Calculated properties

Formula  Symmetry  Functional  Shear modulus of elasticity [GPa]  Young's modulus [GPa]  Poisson ratio (ν)  Calculated density [g/cm^3]  Bulk modulus [GPa]  Ranganathan–Ostoja-Starzewski anisotropy index
GaAg2Ba2  C2/m  r2SCAN meta-GGA  10.4  27.7  0.34  5.73  27.6  0.19